1. AsCuGa2S2 (I-4m2): AMSET (on r2SCAN's bands) μe in the photodiode 1156.4 cm²/(V s), hole mobility in the photodiode 93.4 cm²/(V s)